Calculations on Zn3Ge (Pm-3m) with WC (remark: doubtful) yield a Fermi-surface average of vF of 12.47 10⁵ m/s.
Calculations on ordered In0.5Ga0.5 (Fd-3m, no. 227) with DFT (LDA) (remark: doubtful) yield a Fermi-surface average of vF of 9.685 10⁵ m/s.
With r²SCAN+SOC, we obtain for CaLa2Zn (P4/mmm) (-1.6% biaxial strain in the (100) plane) (remark: doubtful) a Fermi-surface average of vF of 2.530 10⁵ m/s.
Calculations on Nb2CrMn (Fm-3m, no. 225) with DFT (LDA) (remark: doubtful) yield a Fermi-surface average of vF of 4.097 10⁵ m/s.
With vdW-DF3-opt1, we obtain for SrGa2Bi (P4/mmm, no. 123) (cell parameters taken from SrSn2Bi) (remark: doubtful) a Fermi-surface average of vF of 5.836 10⁵ m/s.
Calculations on Sc2AuIn (P4/mmm, no. 123) with SCAN (remark: doubtful) yield a Fermi-surface average of vF of 4.241 10⁵ m/s.
Calculations on AuAg (Pmmn, no. 59) with DFT-PBEsol (remark: doubtful) yield a Fermi-surface average of vF of 9.942 10⁵ m/s.
Calculations on ZrNb2Al (P4/mmm, no. 123) with MS0 (remark: doubtful) yield a Fermi-surface average of vF of 3.539 10⁵ m/s.
Calculations on InCu3 (P-6m2) with DFT-HSE06 yield a Fermi-surface average of vF of 10.97 10⁵ m/s.
With DFT-r2SCAN, we obtain for Ti2Rh (I4/mmm, no. 139) (-3.6% (001) biaxial strain) a Fermi-surface average of vF of 4.751 10⁵ m/s, an E_strained − E_unstrained of 38.19 meV/atom and a ⟨σ∥⟩ (tension positive) of -11.06 GPa.
With DFT-PBEsol, we obtain for LaScCu2 (Fm-3m) (remark: doubtful) a Fermi-surface average of vF of 2.916 10⁵ m/s.
With r²SCAN+rVV10, we obtain for LuLaC2 (R-3m, no. 166) (cell parameters taken from LuLaO2) (remark: doubtful) a Fermi-surface average of vF of 2.623 10⁵ m/s.
With vdW-DF-cx, we obtain for Sr2RuGa (R3m) (remark: doubtful) a Fermi-surface average of vF of 3.368 10⁵ m/s.
With DFT-r2SCAN, we obtain for InSnSb (P3m1, no. 156) (under uniaxial strain of -1.5% in the [0001] direction) (remark: doubtful) a Fermi-surface average of vF of 8.485 10⁵ m/s.
With rSCAN, we obtain for AuSnBi (F-43m) a Fermi-surface average of vF of 7.384 10⁵ m/s.
With HISS, we obtain for Pt3Al (P-6m2) (on the lattice of Au3Al) (remark: doubtful) a Fermi-surface average of vF of 8.453 10⁵ m/s.
With PBEsol+SOC, we obtain for AgCu (Pm-3m, no. 221) (remark: doubtful) a Fermi-surface average of vF of 10.41 10⁵ m/s.
Calculations on ZrGa2 (P6/mmm) with WC+SOC (remark: doubtful) yield a Fermi-surface average of vF of 4.746 10⁵ m/s.
With DFT-HSE06, we obtain for Sc3Zr (Pm-3m, no. 221) (remark: doubtful) a Fermi-surface average of vF of 2.127 10⁵ m/s.
With DFT-HSE06, we obtain for TiAl3 (titanium trialuminide) (Pmmm, no. 47) (remark: doubtful) a Fermi-surface average of vF of 6.466 10⁵ m/s.
Calculations on TaAgCo2 (P4/mmm, no. 123) with DFT-PBEsol (remark: doubtful) yield a Fermi-surface average of vF of 2.234 10⁵ m/s.
Calculations on Y2InS (R-3m, no. 166) with r²SCAN+rVV10 (remark: doubtful) yield a Fermi-surface average of vF of 4.715 10⁵ m/s.
Calculations on NbCu2 (I4/mmm, no. 139) with vdW-DF (remark: doubtful) yield a Fermi-surface average of vF of 4.712 10⁵ m/s.
Calculations on PtAg3 (Pm-3m, no. 221) (under uniaxial strain of +3% in the [111] direction) with DFT (LDA) (remark: doubtful) yield a Fermi-surface average of vF of 8.838 10⁵ m/s.
Calculations on VCu (P21/m, no. 11) with DFT-r2SCAN (remark: doubtful) yield a Fermi-surface average of vF of 3.052 10⁵ m/s.
Calculations on hcp elemental rhodium (P63/mmc, no. 194) with DFT-PBEsol (remark: doubtful) yield a Fermi-surface average of vF of 3.893 10⁵ m/s.
Calculations on Ag2SbTe (P-6m2) with r²SCAN+SOC (remark: doubtful) yield a Fermi-surface average of vF of 7.318 10⁵ m/s.
Calculations on Sc2NiAl (P4/mmm, no. 123) (cell parameters taken from Sc2NiIn) with DFT-PBEsol (remark: doubtful) yield a Fermi-surface average of vF of 4.097 10⁵ m/s.
With DFT (LDA), we obtain for PtNiCu2 (P4/mmm, no. 123) (remark: doubtful) a Fermi-surface average of vF of 2.486 10⁵ m/s.
With DFT-r2SCAN, we obtain for VWNbRu (F-43m, no. 216) (cell parameters taken from VWMoRu) (remark: doubtful) a Fermi-surface average of vF of 2.838 10⁵ m/s.
Calculations on BeZn2 (I4/mmm) with DFT-PBEsol (remark: doubtful) yield a Fermi-surface average of vF of 10.78 10⁵ m/s.
With HSEsol, we obtain for SnAs3 (Pmm2, no. 25) (remark: doubtful) a Fermi-surface average of vF of 9.188 10⁵ m/s.